crystal; system; theory; mean length of the N-Ti bonds to the surface [Å]; mean Bader charge of a molecule's largest adsorbed fragment [e]; change in the cell's dipole moment from the uninhibited surface (positive if its positive end points outward) [e Å]
bare TiN(100); full inhibitor layer of 1,2,4-triazole (bound by triazole → C2H2N3* + ½ H2), 1.78 nm² cell, 5.6 molecules per nm²; r2SCAN+rVV10; 2.17; -0.66; -3.38